Relaxed structures from a DFT study of these cases:
- MoO2Cl2 adsorbed on a full inhibitor layer of p-toluidine (bound by toluidine → C7H8N* + ½ H2; 5.6 per nm²) on bare TiN(100)
- the reaction MoO2Cl2 → MoO2Cl* + Cl* at a full inhibitor layer of p-toluidine (bound by toluidine → C7H8N* + ½ H2; 5.6 per nm²) on bare TiN(100)
- the reaction [C7H8N]* + MoO2Cl2 → Cl* + [C7H8N]MoO2Cl at a full inhibitor layer of p-toluidine (bound by toluidine → C7H8N* + ½ H2; 5.6 per nm²) on bare TiN(100)
- MoO2Cl2 adsorbed on a full inhibitor layer of p-toluidine (bound by toluidine → C7H8N* + ½ H2; 5.6 per nm²), less one molecule per cell, on bare TiN(100)
- the reaction MoO2Cl2 → MoO2Cl2* (between the inhibitors) at a full inhibitor layer of p-toluidine (bound by toluidine → C7H8N* + ½ H2; 5.6 per nm²), less one molecule per cell, on bare TiN(100)
- the reaction [C7H8N]* + MoO2Cl2 → Cl* + [C7H8N]MoO2Cl at a full inhibitor layer of p-toluidine (bound by toluidine → C7H8N* + ½ H2; 5.6 per nm²), less one molecule per cell, on bare TiN(100)

They can include metastable forms and reference structures, such as a clean host or a free molecule. Learned potentials proposed many of the starting structures, and made any amorphous part.

A slab (C63H72N89Ti80), relaxed in r2SCAN+rVV10 with the first 80 atoms held:
304
Lattice="13.3585 0 0 0 13.3585 0 0 0 27.5" pbc="T T F"
N 0 0 6
N 6.679 0 6
Ti 4.676 0.668 6
Ti 11.355 0.668 6
N 2.672 1.336 6
N 9.351 1.336 6
Ti 0.668 2.004 6
Ti 7.347 2.004 6
N 5.343 2.672 6
N 12.023 2.672 6
Ti 3.34 3.34 6
Ti 10.019 3.34 6
N 1.336 4.008 6
N 8.015 4.008 6
Ti 6.011 4.676 6
Ti 12.691 4.676 6
N 4.008 5.343 6
N 10.687 5.343 6
Ti 2.004 6.011 6
Ti 8.683 6.011 6
N 0 6.679 6
N 6.679 6.679 6
Ti 4.676 7.347 6
Ti 11.355 7.347 6
N 2.672 8.015 6
N 9.351 8.015 6
Ti 0.668 8.683 6
Ti 7.347 8.683 6
N 5.343 9.351 6
N 12.023 9.351 6
Ti 3.34 10.019 6
Ti 10.019 10.019 6
N 1.336 10.687 6
N 8.015 10.687 6
Ti 6.011 11.355 6
Ti 12.691 11.355 6
N 4.008 12.023 6
N 10.687 12.023 6
Ti 2.004 12.691 6
Ti 8.683 12.691 6
Ti 0 0 8.112
Ti 6.679 0 8.112
N 4.676 0.668 8.112
N 11.355 0.668 8.112
Ti 2.672 1.336 8.112
Ti 9.351 1.336 8.112
N 0.668 2.004 8.112
N 7.347 2.004 8.112
Ti 5.343 2.672 8.112
Ti 12.023 2.672 8.112
N 3.34 3.34 8.112
N 10.019 3.34 8.112
Ti 1.336 4.008 8.112
Ti 8.015 4.008 8.112
N 6.011 4.676 8.112
N 12.691 4.676 8.112
Ti 4.008 5.343 8.112
Ti 10.687 5.343 8.112
N 2.004 6.011 8.112
N 8.683 6.011 8.112
Ti 0 6.679 8.112
Ti 6.679 6.679 8.112
N 4.676 7.347 8.112
N 11.355 7.347 8.112
Ti 2.672 8.015 8.112
Ti 9.351 8.015 8.112
N 0.668 8.683 8.112
N 7.347 8.683 8.112
Ti 5.343 9.351 8.112
Ti 12.023 9.351 8.112
N 3.34 10.019 8.112
N 10.019 10.019 8.112
Ti 1.336 10.687 8.112
Ti 8.015 10.687 8.112
N 6.011 11.355 8.112
N 12.691 11.355 8.112
Ti 4.008 12.023 8.112
Ti 10.687 12.023 8.112
N 2.004 12.691 8.112
N 8.683 12.691 8.112
N -0.001 -0.001 10.24
Ti 11.349 0.649 10.239
Ti 4.681 0.666 10.237
N 9.35 1.334 10.242
Ti 0.664 2.006 10.228
Ti 7.351 2.02 10.236
N 5.344 2.671 10.237
Ti 3.34 3.33 10.235
Ti 10.035 3.331 10.235
N 1.339 4.007 10.236
Ti 5.999 4.675 10.223
Ti 12.694 4.672 10.227
N 10.69 5.342 10.236
Ti 2.009 6.012 10.24
Ti 8.676 5.968 10.223
N 6.681 6.678 10.23
Ti 11.39 7.341 10.215
Ti 4.674 7.35 10.224
N 2.67 8.017 10.24
N 9.351 8.015 10.245
Ti 0.665 8.683 10.244
Ti 7.314 8.694 10.214
N 12.022 9.353 10.242
Ti 3.336 10.02 10.233
Ti 10.033 10.059 10.231
N 8.014 10.686 10.235
Ti 12.705 11.349 10.244
Ti 6.009 11.355 10.234
N 4.006 12.024 10.239
Ti 2.004 12.698 10.232
Ti 8.667 12.691 10.23
N 6.676 0.004 10.256
N 2.673 1.336 10.257
N 12.022 2.665 10.252
N 8.018 4.001 10.252
N 4.005 5.344 10.257
N 0.009 6.677 10.259
N 5.337 9.355 10.25
N 1.336 10.686 10.26
N 10.688 12.026 10.26
Ti 9.352 1.338 12.233
Ti 5.343 2.667 12.225
Ti 1.351 4.012 12.221
Ti 10.697 5.336 12.227
Ti 6.683 6.688 12.213
Ti 2.67 8.008 12.232
Ti 9.351 8.01 12.214
Ti 12.024 9.348 12.243
Ti 8 10.675 12.228
Ti 4.011 12.022 12.23
Ti 13.357 13.356 12.231
N 4.687 0.665 12.342
N 11.344 0.652 12.336
N 0.662 2.018 12.303
N 7.348 2.028 12.34
N 10.043 3.335 12.346
N 6.003 4.68 12.286
N 12.701 4.674 12.293
N 8.684 6.014 12.341
N 4.68 7.367 12.294
N 11.332 7.359 12.326
N 7.363 8.672 12.338
N 3.333 10.021 12.316
N 6.005 11.343 12.334
N 2.004 12.702 12.316
N 8.659 12.684 12.297
N 3.34 3.328 12.351
N 2.027 6.003 12.357
N 0.663 8.66 12.35
N 10.017 10.016 12.356
N 12.705 11.346 12.355
Ti 6.688 0.021 12.547
Ti 4.044 5.368 12.545
Ti 13.318 6.676 12.544
Ti 2.651 1.341 12.56
Ti 12.021 2.658 12.554
Ti 8.027 4.047 12.562
Ti 5.34 9.359 12.554
Ti 1.348 10.698 12.568
Ti 10.651 12.004 12.564
N 6.865 0.014 14.498
N 2.467 1.187 14.514
N 12.238 2.623 14.494
N 7.912 4.105 14.512
N 4.42 5.461 14.49
N 13.078 6.421 14.485
N 5.3 9.233 14.502
N 1.586 10.681 14.514
N 10.498 12.162 14.52
H 5.079 2.062 14.609
H 9.494 6.32 14.62
H 2.317 7.142 14.616
H 8.924 9.957 14.564
H 4.678 11.864 14.633
H 13.167 12.68 14.597
H 13.226 2.71 14.728
H 2.259 3.885 14.655
H 5.227 4.891 14.734
H 13.183 5.437 14.725
H 12.587 9.076 14.665
H 2.477 0.202 14.775
H 9.633 1.939 14.789
H 7.401 3.279 14.826
H 5.456 8.264 14.774
H 2.334 10.042 14.777
H 7.489 12.621 14.788
H 10.999 12.995 14.822
C 2.858 7.007 15.55
C 9.005 10.489 15.509
C 6.414 0.68 15.609
C 5.526 1.765 15.556
C 2.217 1.952 15.629
C 2.096 3.352 15.59
C 8.205 4.895 15.609
C 9.04 6.023 15.56
C 3.956 6.13 15.6
C 12.706 7.127 15.604
C 12.454 8.51 15.586
C 5.025 9.976 15.627
C 1.091 11.3 15.638
C 4.667 11.331 15.581
C 9.828 11.627 15.599
C 0.156 12.341 15.569
C 10.16 2.201 15.703
C 11.5 2.596 15.658
H 7.747 9.088 16.517
H 12.342 0.417 16.619
H 4.4 3.218 16.646
H 10.003 7.592 16.638
H 1.472 8.209 16.634
C 8.365 9.971 16.63
C 5.094 2.39 16.719
H 1.8 5.157 16.693
C 9.341 6.738 16.711
C 2.347 7.575 16.706
H 11.995 10.271 16.707
C 4.386 12.03 16.742
C 13.008 12.928 16.713
H 4.133 13.08 16.673
C 1.905 4.083 16.757
C 12.607 6.475 16.848
C 12.172 9.202 16.756
C 6.81 0.246 16.888
C 2.103 1.342 16.894
H 8.455 1.835 16.915
C 9.485 2.154 16.91
C 12.111 2.934 16.876
H 13.153 3.212 16.865
H 7.039 3.683 16.937
C 7.679 4.551 16.865
H 5.415 5.28 16.929
H 12.737 5.4 16.885
C 4.541 5.915 16.862
C 5.088 9.376 16.895
C 1.522 10.919 16.92
C 9.953 12.213 16.876
H 2.173 0.265 16.958
H 5.367 8.331 16.956
H 2.287 10.158 17.005
H 7.451 12.737 16.958
H 10.527 13.118 16.984
C 8.514 10.546 17.892
C 6.4 0.894 18.033
C 5.537 1.99 17.979
C 1.918 2.082 18.044
C 1.819 3.473 18.007
C 7.975 5.274 18.001
C 8.832 6.371 17.958
C 4.014 6.483 18.009
C 12.358 7.18 18.007
C 2.899 7.316 17.963
C 12.148 8.56 17.996
C 4.789 10.081 18.044
C 4.435 11.426 17.998
C 9.329 11.676 17.981
C 0.02 12.494 17.987
C 10.092 2.489 18.119
C 11.423 2.894 18.073
C 0.986 11.494 18.058
H 12.306 6.641 18.949
H 7.319 9.087 18.926
H 9.444 12.172 18.942
H 6.761 0.539 18.994
H 1.832 1.562 18.995
H 11.938 3.177 18.988
H 4.664 3.673 18.986
H 7.551 4.963 18.953
H 4.495 6.282 18.963
H 9.633 8.053 19.024
H 4.83 9.568 19
H 1.339 11.166 19.03
H 3.583 13.108 19.03
H 0.94 5.127 19.062
H 2.349 9.024 19.146
C 7.81 10.04 19.113
H 11.18 10.096 19.149
H 12.753 0.826 19.157
C 5.091 2.697 19.223
C 9.239 7.06 19.223
C 2.321 7.931 19.201
C 12.776 13.095 19.218
H 8.284 2.603 19.272
C 1.597 4.275 19.254
H 1.273 7.651 19.331
C 11.947 9.327 19.267
C 4.128 12.189 19.25
H 11.739 12.765 19.349
C 9.346 2.4 19.416
H 7.043 10.75 19.437
H 2.535 4.687 19.64
H 12.866 9.841 19.563
H 10.024 6.491 19.733
H 4.32 2.128 19.754
H 5.043 12.475 19.781
H 9.427 1.399 19.856
H 5.921 2.839 19.92
H 8.401 7.147 19.918
H 8.508 9.911 19.945
H 3.533 11.59 19.944
H 1.156 3.662 20.043
H 9.737 3.11 20.147
H 2.874 7.624 20.09
H 11.658 8.668 20.088
H 13.33 12.804 20.113

A slab (C63Cl2H72MoN89O2Ti80), relaxed in r2SCAN+rVV10 with the first 80 atoms held:
309
Lattice="13.3585 0 0 0 13.3585 0 0 0 32.5" pbc="T T F"
N 0 0 6
N 6.679 0 6
Ti 4.676 0.668 6
Ti 11.355 0.668 6
N 2.672 1.336 6
N 9.351 1.336 6
Ti 0.668 2.004 6
Ti 7.347 2.004 6
N 5.343 2.672 6
N 12.023 2.672 6
Ti 3.34 3.34 6
Ti 10.019 3.34 6
N 1.336 4.008 6
N 8.015 4.008 6
Ti 6.011 4.676 6
Ti 12.691 4.676 6
N 4.008 5.343 6
N 10.687 5.343 6
Ti 2.004 6.011 6
Ti 8.683 6.011 6
N 0 6.679 6
N 6.679 6.679 6
Ti 4.676 7.347 6
Ti 11.355 7.347 6
N 2.672 8.015 6
N 9.351 8.015 6
Ti 0.668 8.683 6
Ti 7.347 8.683 6
N 5.343 9.351 6
N 12.023 9.351 6
Ti 3.34 10.019 6
Ti 10.019 10.019 6
N 1.336 10.687 6
N 8.015 10.687 6
Ti 6.011 11.355 6
Ti 12.691 11.355 6
N 4.008 12.023 6
N 10.687 12.023 6
Ti 2.004 12.691 6
Ti 8.683 12.691 6
Ti 0 0 8.112
Ti 6.679 0 8.112
N 4.676 0.668 8.112
N 11.355 0.668 8.112
Ti 2.672 1.336 8.112
Ti 9.351 1.336 8.112
N 0.668 2.004 8.112
N 7.347 2.004 8.112
Ti 5.343 2.672 8.112
Ti 12.023 2.672 8.112
N 3.34 3.34 8.112
N 10.019 3.34 8.112
Ti 1.336 4.008 8.112
Ti 8.015 4.008 8.112
N 6.011 4.676 8.112
N 12.691 4.676 8.112
Ti 4.008 5.343 8.112
Ti 10.687 5.343 8.112
N 2.004 6.011 8.112
N 8.683 6.011 8.112
Ti 0 6.679 8.112
Ti 6.679 6.679 8.112
N 4.676 7.347 8.112
N 11.355 7.347 8.112
Ti 2.672 8.015 8.112
Ti 9.351 8.015 8.112
N 0.668 8.683 8.112
N 7.347 8.683 8.112
Ti 5.343 9.351 8.112
Ti 12.023 9.351 8.112
N 3.34 10.019 8.112
N 10.019 10.019 8.112
Ti 1.336 10.687 8.112
Ti 8.015 10.687 8.112
N 6.011 11.355 8.112
N 12.691 11.355 8.112
Ti 4.008 12.023 8.112
Ti 10.687 12.023 8.112
N 2.004 12.691 8.112
N 8.683 12.691 8.112
N 0.002 0.001 10.237
Ti 4.684 0.666 10.235
Ti 11.354 0.658 10.225
N 9.35 1.334 10.234
Ti 0.667 2.018 10.225
Ti 7.348 2.011 10.217
N 5.342 2.671 10.233
Ti 3.335 3.329 10.236
Ti 10.039 3.342 10.24
N 1.334 4.015 10.241
N 8.016 4 10.247
Ti 5.991 4.678 10.214
Ti 2.019 6.008 10.246
Ti 8.695 5.974 10.229
N 6.681 6.675 10.228
Ti 4.672 7.356 10.214
N 2.666 8.02 10.237
Ti 0.652 8.704 10.231
Ti 7.336 8.685 10.212
N 5.341 9.353 10.247
Ti 3.34 10.022 10.223
Ti 10.049 10.032 10.231
N 8.017 10.683 10.23
Ti 12.697 11.343 10.23
Ti 6.002 11.352 10.229
N 4.007 12.026 10.235
Ti 2.01 12.701 10.227
Ti 8.669 12.683 10.215
N 6.676 -0.001 10.25
N 2.675 1.339 10.255
N 12.024 2.667 10.257
Ti 12.672 4.671 10.251
N 4.002 5.344 10.256
N 10.69 5.347 10.252
N 0.003 6.684 10.282
Ti 11.355 7.347 10.264
N 9.35 8.011 10.253
N 12.02 9.346 10.262
N 1.339 10.695 10.257
N 10.689 12.025 10.251
Ti 9.355 1.336 12.215
Ti 5.336 2.668 12.219
Ti 1.343 4.017 12.229
Ti 6.666 6.671 12.208
Ti 2.686 8.021 12.223
Ti 7.998 10.686 12.214
Ti 4.018 12.025 12.225
Ti 0.005 13.356 12.22
N 4.698 0.665 12.344
N 11.346 0.651 12.319
N 0.672 2.018 12.296
N 7.344 2.011 12.288
N 10.037 3.3 12.343
N 5.996 4.679 12.27
N 12.706 4.67 12.331
Ti 10.677 5.271 12.329
N 8.642 5.977 12.311
N 4.677 7.362 12.292
N 0.689 8.69 12.327
N 7.341 8.677 12.309
N 3.344 10.027 12.293
N 9.99 10.052 12.297
N 6.002 11.339 12.342
N 12.72 11.374 12.35
N 2.011 12.714 12.304
N 8.662 12.682 12.286
N 3.336 3.323 12.351
N 2.028 6.015 12.4
Ti 0.035 6.718 12.388
N 11.342 7.32 12.369
Ti 9.302 8.008 12.391
Ti 12.054 9.42 12.405
Ti 7.971 4.005 12.542
Ti 6.694 0.027 12.55
Ti 2.658 1.346 12.565
Ti 12.034 2.623 12.589
Ti 4.022 5.372 12.561
Ti 5.341 9.35 12.555
Ti 1.365 10.707 12.554
Ti 10.641 12.024 12.551
O 9.431 7.964 14.275
O 11.867 9.2 14.303
N 6.989 0.043 14.482
N 2.532 1.14 14.513
N 12.355 2.464 14.517
N 7.755 3.777 14.467
N 4.438 5.359 14.496
H 12.864 5.684 14.545
N 5.234 9.124 14.5
N 1.717 10.689 14.495
N 10.559 12.11 14.497
H -0.001 2.586 14.65
H 5.246 4.752 14.629
N 13.067 6.685 14.589
H 8.479 10.312 14.567
H 2.525 0.141 14.714
H 7.71 2.785 14.691
H 7.577 6.464 14.723
H 5.273 8.128 14.717
H 2.514 10.08 14.673
H 7.699 12.7 14.688
Cl 10.579 5.252 14.817
H 4.914 11.791 14.772
H 13.308 12.691 14.845
H 11.243 12.792 14.817
H 5.087 1.941 14.853
H 2.372 3.825 14.857
Mo 11.112 7.673 14.912
H 2.513 7.199 14.995
H 9.866 1.528 15.133
C 8.82 10.711 15.521
C 7.723 4.509 15.634
C 9.921 11.576 15.593
C 6.596 0.623 15.668
C 2.396 1.832 15.696
C 4.085 5.899 15.715
C 7.602 5.904 15.654
H 0.187 9.083 15.722
C 5.062 9.832 15.671
C 1.31 11.25 15.685
C 4.877 11.221 15.698
C 5.61 1.616 15.751
C 11.771 2.338 15.762
C 2.296 3.229 15.764
C 0.363 12.278 15.762
C 3.069 6.852 15.865
C 10.485 1.833 15.974
C 13.185 6.971 15.955
C 13.295 8.296 16.415
H 12.854 4.931 16.566
H 7.332 9.621 16.573
C 8.189 10.268 16.674
H 0.163 3.03 16.763
H 5.536 4.752 16.803
H 7.508 7.665 16.839
H 7.914 12.764 16.834
H 2.476 0.052 16.889
C 7.169 0.185 16.872
C 2.371 1.127 16.913
C 12.512 2.686 16.902
H 7.897 2.775 16.862
C 7.825 3.849 16.863
C 4.743 5.48 16.887
C 12.968 5.949 16.909
C 7.591 6.587 16.854
H 5.249 8.092 16.91
C 5.08 9.16 16.904
H 2.632 10.04 16.861
C 1.868 10.806 16.895
C 4.707 11.885 16.901
C 10.353 11.925 16.885
H 4.546 12.954 16.893
H 12.685 0.296 17.015
C 5.24 2.135 16.98
H 4.482 2.903 17.017
C 2.176 3.868 16.995
H 2.076 4.942 17.022
Cl 10.276 7.913 17.02
H 11.188 12.591 16.978
C 13.345 12.799 16.988
C 2.745 7.327 17.126
H 1.988 8.084 17.221
C 10.019 1.658 17.267
H 9.053 1.205 17.407
C 13.112 8.576 17.767
C 8.622 10.63 17.948
C 9.737 11.46 18.023
C 6.791 0.714 18.091
C 2.233 1.773 18.123
C 7.838 4.545 18.056
C 7.721 5.929 18.08
C 4.392 5.953 18.136
H 13.142 9.607 18.088
C 4.908 9.839 18.096
C 4.72 11.217 18.125
C 1.45 11.306 18.114
C 5.817 1.702 18.176
C 12.01 2.563 18.182
C 2.141 3.161 18.197
C 12.826 6.246 18.238
C 0.476 12.295 18.193
C 3.368 6.883 18.288
C 10.746 2.024 18.396
C 12.86 7.577 18.691
H 12.618 5.443 18.937
H 7.28 0.352 18.993
H 2.197 1.183 19.034
H 12.633 2.854 19.023
H 7.932 3.997 18.989
H 4.937 5.597 19.005
H 4.915 9.28 19.026
H 7.264 9.358 19.018
H 1.893 10.911 19.024
H 10.119 11.764 18.994
C 7.953 10.174 19.205
H 3.786 12.759 19.292
H 13.024 0.485 19.446
H 5.32 3.375 19.425
H 1.398 4.754 19.433
C 7.732 6.681 19.373
H 8.562 7.39 19.409
C 4.514 11.953 19.413
C 5.408 2.288 19.492
C 2.018 3.861 19.516
H 6.811 7.259 19.508
C 13.335 12.8 19.513
C 2.959 7.409 19.632
H 2.576 8.429 19.556
H 7.379 10.987 19.663
C 10.193 1.799 19.772
H 4.432 1.91 19.814
H 5.44 12.419 19.765
H 9.172 2.179 19.859
H 2.995 4.189 19.886
H 8.692 9.843 19.94
H 12.464 12.226 19.85
H 10.154 0.732 20.016
H 2.164 6.8 20.074
C 12.578 7.903 20.123
H 7.828 6 20.221
H 4.162 11.283 20.201
H 6.132 2.049 20.273
H 1.586 3.202 20.273
H 3.796 7.404 20.334
H 11.498 7.89 20.303
H 0.74 12.711 20.289
H 12.947 8.895 20.385
H 10.805 2.289 20.53
H 13.027 7.171 20.798

A slab (C63Cl2H72MoN89O2Ti80, net moment 1.9 μB), relaxed in r2SCAN+rVV10 with the first 80 atoms held:
309
Lattice="13.3585 0 0 0 13.3585 0 0 0 32.5" pbc="T T F"
N 0 0 6
N 6.679 0 6
Ti 4.676 0.668 6
Ti 11.355 0.668 6
N 2.672 1.336 6
N 9.351 1.336 6
Ti 0.668 2.004 6
Ti 7.347 2.004 6
N 5.343 2.672 6
N 12.023 2.672 6
Ti 3.34 3.34 6
Ti 10.019 3.34 6
N 1.336 4.008 6
N 8.015 4.008 6
Ti 6.011 4.676 6
Ti 12.691 4.676 6
N 4.008 5.343 6
N 10.687 5.343 6
Ti 2.004 6.011 6
Ti 8.683 6.011 6
N 0 6.679 6
N 6.679 6.679 6
Ti 4.676 7.347 6
Ti 11.355 7.347 6
N 2.672 8.015 6
N 9.351 8.015 6
Ti 0.668 8.683 6
Ti 7.347 8.683 6
N 5.343 9.351 6
N 12.023 9.351 6
Ti 3.34 10.019 6
Ti 10.019 10.019 6
N 1.336 10.687 6
N 8.015 10.687 6
Ti 6.011 11.355 6
Ti 12.691 11.355 6
N 4.008 12.023 6
N 10.687 12.023 6
Ti 2.004 12.691 6
Ti 8.683 12.691 6
Ti 0 0 8.112
Ti 6.679 0 8.112
N 4.676 0.668 8.112
N 11.355 0.668 8.112
Ti 2.672 1.336 8.112
Ti 9.351 1.336 8.112
N 0.668 2.004 8.112
N 7.347 2.004 8.112
Ti 5.343 2.672 8.112
Ti 12.023 2.672 8.112
N 3.34 3.34 8.112
N 10.019 3.34 8.112
Ti 1.336 4.008 8.112
Ti 8.015 4.008 8.112
N 6.011 4.676 8.112
N 12.691 4.676 8.112
Ti 4.008 5.343 8.112
Ti 10.687 5.343 8.112
N 2.004 6.011 8.112
N 8.683 6.011 8.112
Ti 0 6.679 8.112
Ti 6.679 6.679 8.112
N 4.676 7.347 8.112
N 11.355 7.347 8.112
Ti 2.672 8.015 8.112
Ti 9.351 8.015 8.112
N 0.668 8.683 8.112
N 7.347 8.683 8.112
Ti 5.343 9.351 8.112
Ti 12.023 9.351 8.112
N 3.34 10.019 8.112
N 10.019 10.019 8.112
Ti 1.336 10.687 8.112
Ti 8.015 10.687 8.112
N 6.011 11.355 8.112
N 12.691 11.355 8.112
Ti 4.008 12.023 8.112
Ti 10.687 12.023 8.112
N 2.004 12.691 8.112
N 8.683 12.691 8.112
N 6.674 0 10.248
Ti 4.683 0.666 10.233
Ti 11.354 0.663 10.219
N 9.349 1.335 10.232
Ti 0.665 2.019 10.223
Ti 7.347 2.013 10.215
N 5.341 2.671 10.231
Ti 3.334 3.329 10.236
Ti 10.037 3.344 10.242
N 1.332 4.015 10.238
N 8.017 4.004 10.247
Ti 5.992 4.677 10.21
Ti 2.021 6.007 10.242
Ti 8.701 5.981 10.23
N 6.681 6.676 10.226
Ti 4.672 7.358 10.212
N 2.662 8.02 10.24
N 9.352 8.01 10.25
Ti 0.641 8.7 10.23
Ti 7.346 8.684 10.211
N 5.343 9.353 10.246
Ti 3.338 10.021 10.222
Ti 10.052 10.022 10.228
N 8.017 10.684 10.232
Ti 12.694 11.332 10.223
Ti 5.997 11.351 10.226
N 4.005 12.026 10.233
N 10.688 12.026 10.248
Ti 2.009 12.702 10.226
Ti 8.667 12.684 10.212
N 0 13.355 10.24
N 2.673 1.339 10.255
N 12.023 2.668 10.256
Ti 12.667 4.673 10.255
N 4.002 5.343 10.254
N 10.691 5.35 10.266
N 0.001 6.682 10.288
Ti 11.352 7.36 10.265
N 12.022 9.35 10.262
N 1.338 10.692 10.26
Ti 0.01 0.003 12.219
Ti 9.347 1.34 12.213
Ti 5.334 2.667 12.216
Ti 1.342 4.013 12.226
Ti 6.659 6.672 12.203
Ti 2.696 8.016 12.223
Ti 7.994 10.693 12.213
Ti 4.017 12.025 12.223
N 4.696 0.665 12.343
N 11.346 0.654 12.301
N 0.668 2.017 12.298
N 7.341 2.015 12.287
N 10.034 3.298 12.343
N 5.992 4.681 12.26
N 12.702 4.66 12.326
N 8.64 5.975 12.309
N 4.677 7.362 12.295
N 0.685 8.682 12.333
N 7.343 8.679 12.302
N 3.345 10.024 12.289
N 9.989 10.069 12.277
N 6.001 11.339 12.341
N 12.725 11.379 12.342
N 2.01 12.713 12.301
N 8.655 12.684 12.275
N 3.335 3.321 12.353
Ti 10.678 5.256 12.358
N 2.032 6.011 12.386
Ti 0.044 6.724 12.409
N 11.358 7.343 12.398
Ti 6.692 0.025 12.546
Ti 9.293 8.008 12.501
Ti 10.644 12.051 12.535
Ti 2.658 1.342 12.565
Ti 12.033 2.614 12.608
Ti 7.964 4.012 12.551
Ti 4.029 5.368 12.568
Ti 5.34 9.353 12.557
Ti 12.026 9.431 12.591
Ti 1.365 10.703 12.553
O 9.443 7.964 14.261
O 11.845 9.323 14.333
N 6.996 0.032 14.472
N 2.52 1.116 14.509
N 12.348 2.397 14.532
N 7.718 3.796 14.465
N 4.464 5.349 14.495
H 12.965 5.508 14.53
N 5.255 9.127 14.496
H 8.675 10.27 14.474
N 1.743 10.669 14.491
N 10.561 12.235 14.473
H 0.002 2.437 14.641
H 5.271 4.737 14.619
N 13.157 6.512 14.551
H 2.565 10.088 14.646
H 2.483 0.116 14.701
H 7.633 2.8 14.661
H 5.293 8.13 14.705
H 7.715 12.694 14.668
Cl 10.563 5.138 14.832
H 4.907 11.788 14.802
H 11.16 12.994 14.791
H 5.078 1.908 14.873
H 2.413 3.799 14.872
H 7.631 6.494 14.855
Mo 11.221 7.51 14.864
H 13.23 12.551 14.89
H 2.569 7.208 15.007
H 9.802 1.653 15.231
C 8.924 10.699 15.442
H 0.245 8.958 15.549
C 9.941 11.654 15.558
C 6.606 0.598 15.665
C 2.41 1.802 15.7
C 7.719 4.486 15.661
C 4.124 5.886 15.72
C 5.122 9.826 15.679
C 1.334 11.195 15.698
C 4.914 11.21 15.723
C 5.61 1.578 15.764
C 11.788 2.301 15.797
C 2.338 3.2 15.776
C 7.643 5.881 15.752
C 0.342 12.179 15.797
C 3.121 6.851 15.875
C 13.27 6.858 15.901
C 10.475 1.9 16.05
C 0.003 8.206 16.285
H 7.547 9.423 16.424
H 12.959 4.847 16.613
C 8.314 10.168 16.566
H 0.254 2.871 16.738
H 7.838 2.688 16.783
C 7.807 3.76 16.85
H 5.554 4.708 16.802
H 2.724 10.03 16.84
H 7.944 12.738 16.808
H 2.464 0.011 16.877
C 7.196 0.154 16.858
C 2.38 1.088 16.911
C 12.589 2.593 16.913
C 4.777 5.451 16.888
C 13.066 5.883 16.904
H 5.366 8.073 16.892
C 5.185 9.141 16.903
C 1.936 10.769 16.892
C 4.754 11.857 16.936
C 10.298 12.033 16.861
H 4.565 12.921 16.944
C 5.25 2.086 17.001
C 2.232 3.832 17.011
H 2.148 4.908 17.046
C 7.661 6.493 16.991
H 7.611 7.571 17.039
Cl 10.355 7.817 16.996
C 13.34 12.689 17.03
H 11.045 12.79 16.986
H 12.659 0.167 17.076
H 4.492 2.853 17.052
C 2.806 7.329 17.137
H 2.054 8.09 17.237
C 10.036 1.769 17.362
H 9.047 1.383 17.539
C 13.17 8.558 17.62
H 13.16 9.606 17.882
C 8.688 10.54 17.856
C 9.701 11.487 17.975
C 6.821 0.666 18.086
C 2.263 1.729 18.126
C 7.856 4.384 18.081
C 4.439 5.931 18.139
C 5.026 9.803 18.105
C 1.529 11.254 18.122
C 5.84 1.646 18.188
C 12.119 2.522 18.206
C 2.193 3.118 18.209
C 7.782 5.767 18.179
C 12.934 6.25 18.216
C 4.807 11.176 18.152
C 0.524 12.21 18.223
C 3.43 6.875 18.296
C 10.82 2.087 18.463
C 12.949 7.605 18.596
H 7.475 9.072 18.838
H 7.313 0.291 18.98
H 2.225 1.133 19.033
H 12.786 2.781 19.024
H 7.95 3.781 18.979
H 12.737 5.485 18.96
H 4.982 5.564 19.005
H 5.069 9.235 19.029
H 2.004 10.873 19.021
H 10.023 11.813 18.961
C 8.089 9.932 19.083
H 3.934 12.737 19.34
H 13.183 0.423 19.511
C 5.439 2.22 19.511
H 5.342 3.307 19.451
C 2.093 3.815 19.531
H 1.482 4.716 19.456
C 7.846 6.445 19.512
C 4.616 11.892 19.454
C 0.038 12.712 19.548
H 8.725 7.092 19.58
C 3.03 7.402 19.641
H 2.677 8.433 19.571
H 7.455 10.647 19.618
H 6.97 7.077 19.688
H 4.47 1.832 19.842
H 8.874 9.609 19.772
H 12.466 12.211 19.839
H 5.56 12.297 19.834
H 9.249 1.647 19.859
C 10.296 1.95 19.861
H 3.077 4.131 19.891
C 12.655 8.004 20.007
H 2.215 6.813 20.075
H 11.572 8.034 20.165
H 13.048 8.997 20.229
H 4.216 11.222 20.219
H 6.174 1.984 20.283
H 1.663 3.16 20.292
H 7.898 5.712 20.319
H 3.864 7.368 20.347
H 0.769 12.527 20.338
H 10.859 1.204 20.431
H 10.372 2.894 20.407
H 13.069 7.293 20.724
